| Formula | Space group | Case | Method | Remark | Computed bandgap [eV] |
|---|---|---|---|---|---|
| AlBN$_{2}$ | P-4m2, no. 115 | -1% (001) biaxial strain | DD-r2SCANH | - | 4.6 |
| CaTiV2O8 | I-4m2 | - | HSE06 | - | 3.1 |
| cristobalite-type PNO | I2$_{1}$2$_{1}$2$_{1}$, no. 24 | - | HSEsol | - | 6.7 |
| Si$_{3}$C | Imm2, no. 44 | -3% (001) biaxial strain | HSE06 | - | 0.0 |
| BaPdZn2 | R-3m | +2.4% biaxial strain in the (0001) plane | HSE12s+SOC | - | 0.0 |
| BiSb$_{3}$S$_{6}$ | Cm, no. 8 | external pressure of 1 GPa | LDA | doubtful: the gap is so narrow that the bands may be crossed or inverted | 0.1 |
| Sn3Ge5 | Pmm2 | - | HSEsol | - | 0.0 |
| α-KHF2 | I4/mcm | - | HISS | - | 10.5 |